First-principles data

r2SCAN meta-GGA run on Na9Ga4 [Cmcm, No. 63], (001) plane strained biaxially by -4.5% finished: density of states within about 0.4 eV of the Fermi energy = 0.426 states/eV per atom, average in-plane stress (σxx + σyy)/2 (tensile > 0) = -2.436 GPa
DFT (PBEsol) run on TiWTa2 [C2/m, No. 12], C2/m configuration, 67% heteroatomic pairs finished: density of states within about 0.4 eV of the Fermi energy = 1.250 states/eV per atom, energy difference ΔE with respect to the C2/m arrangement having 44% dissimilar-atom pairs = -7.786 meV atom⁻¹
DFT (PBEsol) run on Mn6Pt5Cu [Pmmm, No. 47], (010) plane strained biaxially by -2.4% finished: density of states within about 0.4 eV of the Fermi energy = 0.639 states/eV per atom, spin polarization near EF = -18.04 %, maximum local spin moment = 3.905 μB
DFT (PBE) run on VO [I4/mmm], at 4 GPa finished: density of states within about 0.4 eV of the Fermi energy = 0.569 states/eV per atom, maximum local spin moment = 1.704 μB
PBE+D3(BJ) run on VSn3S8 [P2/m, No. 10], [100] axis strained uniaxially by +1.5% finished: density of states within about 0.4 eV of the Fermi energy = 0.331 states/eV per atom, spin polarization near EF = 47.53 %, maximum local spin moment = 0.782 μB, strain energy per atom = 1.701 meV atom⁻¹, uniaxial normal stress (compression negative) = 1.715 GPa
revPBE run on chromium ditelluride (CrTe2) [Pa-3, No. 205], ferromagnetic (111) sheets with alternating magnetization finished: density of states within about 0.4 eV of the Fermi energy = 0.650 states/eV per atom, maximum local spin moment = 2.943 μB
PBE+D3(BJ) run on AuGaTe2 [P-6m2, No. 187] finished: density of states within about 0.4 eV of the Fermi energy = 0.481 states/eV per atom
revPBE run on NiCuIn [P3m1, No. 156], P = 15 GPa finished: density of states within about 0.4 eV of the Fermi energy = 0.461 states/eV per atom